DFT results

vdW-DF3-opt2 predicts that BiB4N4 in R-3m has an enthalpy of formation of -1.15 eV/atom.

r2SCAN+U predicts that Sr2CoPdO4 in P4/mmm has an enthalpy of formation of -2.03 eV/atom.

r2SCAN predicts that Y3NiHfN5 in P-1 has an enthalpy of formation of -1.61 eV/atom.

r2SCAN predicts that BaAg4O3 in Pbcn has an enthalpy of formation of -0.87 eV/atom.

r2SCAN gives Sr2AgF7 in C2/c an enthalpy of formation of -3.01 eV/atom.

r2SCAN predicts that MgAl2SiO6 in Cmcm has an enthalpy of formation of -3.14 eV/atom.

r2SCAN predicts that YCo4Al8 in I4/mmm has an enthalpy of formation of -0.46 eV/atom.

r2SCAN+rVV10 predicts that NiCuAuSe in Immm has an enthalpy of formation of -0.18 eV/atom.

r2SCAN gives Co6AlSi in P4/mmm an enthalpy of formation of -0.24 eV/atom.

r2SCAN gives WRuIr2Pt in P21/m an enthalpy of formation of -0.28 eV/atom.

r2SCAN gives AgScF6 in Fm-3m an enthalpy of formation of -2.63 eV/atom.

r2SCAN gives LiLa2YHfTiO9 in P-1 an enthalpy of formation of -3.57 eV/atom.

r2SCAN predicts that MgVN2 in R-3m (no spin) has an enthalpy of formation of -1.15 eV/atom.

vdW-DF3-opt2 predicts that BiGeTe in P-3m1 has an enthalpy of formation of -0.01 eV/atom.

r2SCAN+rVV10 predicts that Mn3RuGaSb5 in C2/m has an enthalpy of formation of -0.15 eV/atom.

r2SCAN+U gives MnPdF4 in R-3 an enthalpy of formation of -2.18 eV/atom.